TiSeTe in P3m1 was studied in rVV10, where its mean density of states in a window of roughly ±0.2 eV centred on EF equals 0.414 states/eV per atom and its Fermi velocity averaged over the Fermi surface equals 3.825 10⁵ m/s.
Ni3CoFe2Mn2 in P4mm (at 5 GPa) was studied in PBEsol, where its mean density of states in a window of roughly ±0.2 eV centred on EF equals 1.195 states/eV per atom and its maximum spin magnetic moment on a single atom equals 2.307 μB.